Calculated properties

According to hybrid DFT (HSE06), a film with its surfaces parallel to the (110) planes of Ti3WIr2 intermetallic (t_film ≈ 9 Å, surface ∥ parent {110}_cubic, outermost Ir → Rh) has a DOS within ~0.2 eV of EF of 0.639 states/eV per atom.

According to BEEF-vdW, the (100) face of tetragonal YRhBi2 intermetallic (P4/nmm) (11.3 Å thick) has a work function φ of 4.1 eV.

At the SOGGA level, the (10-10) surface of Ta2W9Mo (P-3m1) (11.6 Å film) shows a DOS within ~0.2 eV of EF of 0.598 states/eV per atom.

According to r2SCAN+rVV10, trigonal Cs2CoSeSF (P3m1) (remark: doubtful: it includes the strain energy of another functional's geometry) has an enthalpy of mixing ΔH_mix from the P-3m1 end members Cs2CoS2F and Cs2CoSe2F of 2.642 meV per atom.

At the hybrid DFT (HSE06) level, monoclinic potassium lanthanum hafnium oxide KLaHf2O6 (C2/m) shows a calculated E_gap of 5.2 eV.

At the DFT (PBEsol) level, the (100) face of tetragonal AuAg2SiSe4 (I-42m) (8.7 Å thick) shows an E_surf of 0.3 J/m².

According to DFT (LDA), tetragonal barium aluminum silicide BaAl2Si2 (I4/mmm) has a DOS within ~0.2 eV of EF of 0.244 states/eV per atom.

At the DFT (PBEsol) level, a neutral Ir vacancy (4-fold site) in SrIr2GaSn (P4/nmm) (30-atom cell, from the pure elements) shows an E_form of 0.7 eV.